| formula | space group | method | remark | excess enthalpy over a mechanical mixture of Pmmm Cs4H3Br and Pmmm K4H3Br [meV per atom] |
|---|---|---|---|---|
| K2Cs2H3Br | Pmmm | PET-MAD-S 1.6 (machine-learned potential) | doubtful: the cell and its end members may not have kept one structure | 40.35 |